SrCaNi8Sn4 (I422), 119Sn Mössbauer spectrum by DFT (r2SCAN) → δ(Sn) relative to CaSnO$_{3}$ or SnO$_{2}$ 1.48 mm/s, quadrupolar splitting for Sn -0.97 mm/s, main component V$_{zz}$ of the EFG tensor at Sn 11.0 ×10²¹ V/m², η$_{Q}$(Sn) 0.62
hexagonal Y$_{3}$IrPd$_{2}$Sn$_{3}$ (#189), 119Sn Mössbauer spectrum by DFT (r2SCAN) → δ(Sn) relative to CaSnO$_{3}$ or SnO$_{2}$ 1.61 mm/s, quadrupolar splitting for Sn -0.56 mm/s, main component V$_{zz}$ of the EFG tensor at Sn 6.72 ×10²¹ V/m², η$_{Q}$(Sn) 0.05
monoclinic Ca$_{8}$PtSn$_{2}$ (#12), 119Sn Mössbauer spectrum by DFT (r2SCAN) → δ(Sn) relative to CaSnO$_{3}$ or SnO$_{2}$ 1.82 mm/s, quadrupolar splitting for Sn -0.56 mm/s, main component V$_{zz}$ of the EFG tensor at Sn 5.93 ×10²¹ V/m², η$_{Q}$(Sn) 0.91
tetragonal Pd$_{5}$SnSe (#123), 119Sn Mössbauer spectrum by DFT (r2SCAN) → δ(Sn) relative to CaSnO$_{3}$ or SnO$_{2}$ 1.50 mm/s, quadrupolar splitting for Sn 0.21 mm/s, main component V$_{zz}$ of the EFG tensor at Sn -2.55 ×10²¹ V/m², η$_{Q}$(Sn) 0.00
Cd2SnO4 (Pbam), 119Sn Mössbauer spectrum by DFT (r2SCAN) → δ(Sn) relative to CaSnO$_{3}$ or SnO$_{2}$ 0.25 mm/s, quadrupolar splitting for Sn -0.85 mm/s, main component V$_{zz}$ of the EFG tensor at Sn 9.23 ×10²¹ V/m², η$_{Q}$(Sn) 0.84
tetragonal Cs$_{2}$KSn$_{2}$Br$_{7}$ (#139), 119Sn Mössbauer spectrum by r²SCAN+rVV10 → δ(Sn) relative to CaSnO$_{3}$ or SnO$_{2}$ 4.06 mm/s, quadrupolar splitting for Sn 0.04 mm/s, main component V$_{zz}$ of the EFG tensor at Sn -0.47 ×10²¹ V/m², η$_{Q}$(Sn) 0.00
CaCu9Sn4 (I4/mcm), 119Sn Mössbauer spectrum by DFT (r2SCAN) → δ(Sn) relative to CaSnO$_{3}$ or SnO$_{2}$ 1.61 mm/s, quadrupolar splitting for Sn -1.00 mm/s, main component V$_{zz}$ of the EFG tensor at Sn 10.6 ×10²¹ V/m², η$_{Q}$(Sn) 0.93
Ni4PtSn (P6/mmm), 119Sn Mössbauer spectrum by DFT (r2SCAN) → δ(Sn) relative to CaSnO$_{3}$ or SnO$_{2}$ 1.15 mm/s, quadrupolar splitting for Sn 0.83 mm/s, main component V$_{zz}$ of the EFG tensor at Sn -10.0 ×10²¹ V/m², η$_{Q}$(Sn) 0.00
rhombohedral Sn$_{2}$TeBr$_{2}$ (#166), 119Sn Mössbauer spectrum by r²SCAN+rVV10 → δ(Sn) relative to CaSnO$_{3}$ or SnO$_{2}$ 3.92 mm/s, quadrupolar splitting for Sn -0.06 mm/s, main component V$_{zz}$ of the EFG tensor at Sn 0.69 ×10²¹ V/m², η$_{Q}$(Sn) 0.00
Cu6SnWS8 (P-4m2), 119Sn Mössbauer spectrum by DFT (r2SCAN) → δ(Sn) relative to CaSnO$_{3}$ or SnO$_{2}$ 1.61 mm/s, quadrupolar splitting for Sn 0.02 mm/s, main component V$_{zz}$ of the EFG tensor at Sn -0.22 ×10²¹ V/m², η$_{Q}$(Sn) 0.00
rhombohedral SnSbSe$_{3}$ (#160), 119Sn Mössbauer spectrum by r²SCAN+rVV10 → δ(Sn) relative to CaSnO$_{3}$ or SnO$_{2}$ 2.73 mm/s, quadrupolar splitting for Sn 0.01 mm/s, main component V$_{zz}$ of the EFG tensor at Sn -0.153 ×10²¹ V/m², η$_{Q}$(Sn) 0.00
Na2SnF4 (C2/c), 119Sn Mössbauer spectrum by DFT (r2SCAN) → δ(Sn) relative to CaSnO$_{3}$ or SnO$_{2}$ 3.10 mm/s, quadrupolar splitting for Sn 2.21 mm/s, main component V$_{zz}$ of the EFG tensor at Sn -26.2 ×10²¹ V/m², η$_{Q}$(Sn) 0.32